- isolated Rh adatom on Nb(110): RPBE (remark: the same calculation in r2SCAN+rVV10 missed its lab check on barriers) lowest hopping diffusion barrier 0.473 eV
- Si(001) 2×1 surface without co-adsorbates, reaction AsH* → As* + H* (decomposition of an adsorbed fragment; the group's H moves to a surface Si atom that is two bonds from its site) bridging the two atoms of one dimer (Si and Si), A = 2.36 nm² per surface cell: HSE06-D3(BJ)//r2SCAN+rVV10 (remark: r2SCAN+rVV10 missed its lab check on barriers; a spin crossing wasn't calculated; the path was followed in a higher electronic state) energy barrier 0.80 eV
- isolated Os adatom on Pd(111): transition-state theory on RPBE with PBEsol's prefactor (remark: the same calculation in r2SCAN+rVV10 missed its lab check on barriers; functionals disagree on its spin; the slab's magnetism may be an artefact; only a scale, as the barrier is under 3 kT) jump rate per path along the easiest diffusion direction at 100 °C 1.5e+11 s⁻¹, jump rate per path along the easiest diffusion direction at 250 °C 3.3e+11 s⁻¹, jump rate per path along the easiest diffusion direction at 400 °C 5.2e+11 s⁻¹
- Mo3Si (space group Pm-3n), interstitial Be: RPBE on r2SCAN geometries (remark: not checked against measurements) solution energy of Be relative to bulk Be 4.27 eV